According to r2SCAN, the (001) surface of NaBiS2 (sodium bismuth sulfide) (#92) has an E_vac − E_VBM of 5.26 eV. According to r2SCAN, the (100) surface of B5C2N5 (Pmma) has an E_vac − E_VBM of 4.75 eV. According to r2SCAN, the (210) surface of TiOI2 (Cmc21) has an E_vac − E_VBM of 6.99 eV. At the r2SCAN level, the (001) surface of Zn26PdO27 (#139) shows an E_vac − E_VBM of 5.29 eV. According to r²SCAN+rVV10, the (001) surface of NaSr2BiTe (#129) has an E_vac − E_VBM of 3.67 eV. According to r²SCAN+U, the (010) surface of Fe2GaV3O12 (#63) has an E_vac − E_VBM of 8.54 eV. According to r2SCAN, the (100) surface of MgMo2O7 (magnesium dimolybdate) (#205) has an E_vac − E_VBM of 8.70 eV. At the r2SCAN level, the (001) surface of LiBa2InTe3 (#64) shows an E_vac − E_VBM of 3.65 eV.